DFT results

At the PBEsol level, Be₂Zn₃STe₄ (R3m) shows a mean electron mass of 0.19 electron masses.
According to PBEsol+D3(BJ)+SOC, RbGaPH (P3m1) has a mean electron mass of 0.14 electron masses.
According to SCAN, KBaAs (F-43m) has a mean electron mass of 0.25 electron masses.
At the PBEsol level, RbO (Immm) shows a mean electron mass of 0.66 electron masses.
At the r2SCAN level, Ba₂CaB₂S₆ (C2/m) shows a mean electron mass of 0.84 electron masses.
According to r2SCAN, CdSiBr₆ (R-3) has a mean electron mass of 0.35 electron masses.
According to AK13, ordered NaIn₀.₅Ga₀.₅Se₂ (I-4) has a mean electron mass of 0.88 electron masses.
According to r2SCAN, MgBi₂HfO₆ (R3) has a mean electron mass of 0.63 electron masses.
At the r2SCAN level, Cu₂CdGeS₂Se₂ (C2) shows a mean electron mass of 0.08 electron masses.
At the WC level, Ba₂HfPtO₆ (Fm-3m) (remark: doubtful) shows a mean electron mass of 0.48 electron masses.
At the mBEEF level, Cs2SrCdCl6 (Fm-3m) shows a mean electron mass of 0.50 electron masses.
At the LMBJ level, RbBiSTe (R3m) shows a mean electron mass of 0.24 electron masses.
According to r²SCAN+D3(BJ), ZrTeHI (R3m) has a mean electron mass of 0.66 electron masses.
According to r2SCAN, ordered Cd₀.₄Hg₀.₄Zn₀.₂S (Imm2) has a mean electron mass of 0.11 electron masses.
According to PBEsol, BaB₂GeO₆ (R-3) has a mean electron mass of 1.29 electron masses.
At the HSE06 level, ordered Cd₀.₄Hg₀.₆S₀.₆Se₀.₄ (Imm2) shows a mean electron mass of 0.07 electron masses.
According to r2SCAN, SrPdCl₆ (R-3m) (remark: doubtful) has a mean electron mass of 0.36 electron masses.
According to TASK, Rb2ZrBr5I (I4mm) (remark: doubtful) has a mean electron mass of 2.11 electron masses.
At the r2SCAN level, Cd₂MgS₂Te (Imm2) shows a mean electron mass of 0.18 electron masses.
According to PBEsol, Na2Pt2P2S7O (Cm) (remark: doubtful) has a mean electron mass of 0.45 electron masses.
At the optB86b-vdW level, Na2LiSbS4 (P-42m) shows a mean electron mass of 0.75 electron masses.
According to LDA, ordered In₀.₅Al₀.₂₅Ga₀.₂₅S₀.₅Te₀.₂₅Se₀.₂₅ (Pm) has a mean electron mass of 0.28 electron masses.
According to PBEsol, ordered Cd₀.₂Zn₀.₈O (C2/m) has a mean electron mass of 0.16 electron masses.
At the r2SCAN level, ordered Cs₀.₅K₀.₅MgSb₀.₂₅P₀.₇₅ (I4mm) shows a mean electron mass of 0.24 electron masses.